Computed values

Crystal & Space group & experiment & Theory & Result \\
\hline
HgZn7Sn8As16 & I-4 & - & HSEsol & density 5.82 g/cm³; energy above the convex hull of competing phases 2 meV atom⁻¹ \\
Zr₆ON & R32 & - & r²SCAN & density 6.61 g/cm³; energy above the convex hull of competing phases 6 meV atom⁻¹; cohesive energy (E_coh) 6.50 eV atom⁻¹; N(EF) 0.72 per eV per atom \\
Ta₆Ca₄O₁₉ & I23 & - & r2SCAN+rVV10 & density 6.56 g/cm³; energy above the convex hull of competing phases 127 meV atom⁻¹; cohesive energy (E_coh) 7.09 eV atom⁻¹ \\
Co6Ni5 & P-1 & - & r²SCAN & density 9.20 g/cm³; energy above the convex hull of competing phases 31 meV atom⁻¹; cohesive energy (E_coh) 4.69 eV atom⁻¹; N(EF) 0.84 per eV per atom \\
Sm₃SbO₇ & Cmcm & - & r²SCAN & density 7.36 g/cm³; energy above the convex hull of competing phases -66 meV atom⁻¹ \\
ZnPdNd & P6̄2m & - & r²SCAN & density 8.39 g/cm³; energy above the convex hull of competing phases 12 meV atom⁻¹; N(EF) 0.63 per eV per atom \\
Ga₂Be₃Nb₃ & Cmcm & - & r²SCAN & density 6.89 g/cm³; energy above the convex hull of competing phases 18 meV atom⁻¹; cohesive energy (E_coh) 4.91 eV atom⁻¹; N(EF) 0.28 per eV per atom \\
OsY₂ & I4/mmm & - & r2SCAN+rVV10 & density 8.10 g/cm³; energy above the convex hull of competing phases 24 meV atom⁻¹; cohesive energy (E_coh) 5.97 eV atom⁻¹; N(EF) 0.36 per eV per atom \\
LaFe2Ge2 & I4/mmm & - & r²SCAN & density 7.18 g/cm³; energy above the convex hull of competing phases 41 meV atom⁻¹; cohesive energy (E_coh) 4.64 eV atom⁻¹; N(EF) 0.55 per eV per atom \\
In₃PdMg₆ & P4/mmm & - & r²SCAN & density 4.68 g/cm³; energy above the convex hull of competing phases 38 meV atom⁻¹; cohesive energy (E_coh) 2.38 eV atom⁻¹; N(EF) 0.32 per eV per atom \\
BeZnO₂ & I4̄2d & - & r2SCAN+rVV10 & density 4.96 g/cm³; energy above the convex hull of competing phases 38 meV atom⁻¹; cohesive energy (E_coh) 5.12 eV atom⁻¹ \\
VAsO4 & Pbcn & - & r²SCAN & density 4.10 g/cm³; energy above the convex hull of competing phases 143 meV atom⁻¹; cohesive energy (E_coh) 4.98 eV atom⁻¹ \\
K₂Cs & P6₃/mmc & - & r2SCAN+rVV10 & density 1.30 g/cm³; cohesive energy (E_coh) 0.88 eV atom⁻¹ \\
GdGaGe & I41md & - & r²SCAN & density 7.89 g/cm³; energy above the convex hull of competing phases 21 meV atom⁻¹; cohesive energy (E_coh) 4.29 eV atom⁻¹; N(EF) 0.26 per eV per atom \\
CuV₂ & Immm & - & r²SCAN & density 6.95 g/cm³; energy above the convex hull of competing phases 141 meV atom⁻¹; cohesive energy (E_coh) 4.27 eV atom⁻¹; N(EF) 0.69 per eV per atom \\
SnTl₂Se₅ & I4/mcm & - & r2SCAN+rVV10 & density 6.95 g/cm³; energy above the convex hull of competing phases 23 meV atom⁻¹; cohesive energy (E_coh) 3.03 eV atom⁻¹ \\
GaCuSeS & I2₁2₁2₁ & - & r²SCAN & density 5.04 g/cm³; energy above the convex hull of competing phases 8 meV atom⁻¹; cohesive energy (E_coh) 3.69 eV atom⁻¹ \\
Cd₂V₂O₇ (cadmium pyrovanadate) & P1̄ & - & r²SCAN & density 5.17 g/cm³; energy above the convex hull of competing phases 6 meV atom⁻¹; cohesive energy (E_coh) 5.00 eV atom⁻¹ \\
inverse perovskite InTi₃N & - & density 6.15 g/cm³ (cubic, X-ray density) & r²SCAN & density 6.13 g/cm³; energy above the convex hull of competing phases 28 meV atom⁻¹; cohesive energy (E_coh) 5.22 eV atom⁻¹; N(EF) 0.42 per eV per atom \\
AlHf15N8 & Imm2 & - & r²SCAN & density 12.86 g/cm³; energy above the convex hull of competing phases 149 meV atom⁻¹; cohesive energy (E_coh) 6.97 eV atom⁻¹; N(EF) 0.39 per eV per atom \\
CuSrSeF & P4/nmm & - & r²SCAN & density 5.70 g/cm³; energy above the convex hull of competing phases -14 meV atom⁻¹; cohesive energy (E_coh) 4.53 eV atom⁻¹ \\
La5CuBi3 & P63/mcm & - & r²SCAN & density 8.07 g/cm³; energy above the convex hull of competing phases 39 meV atom⁻¹; cohesive energy (E_coh) 4.27 eV atom⁻¹; N(EF) 0.77 per eV per atom \\
grumiplucite (HgBi₂S₄) & C2/m & density 7.02 g/cm³ (grumiplucite, calculated from X-ray cell) & r2SCAN+rVV10 & density 6.99 g/cm³; energy above the convex hull of competing phases -11 meV atom⁻¹; cohesive energy (E_coh) 3.00 eV atom⁻¹ \\
MgCa₇Sr₂₄O₃₂ & R3m & - & PBE0 & density 4.63 g/cm³; energy above the convex hull of competing phases 53 meV atom⁻¹ \\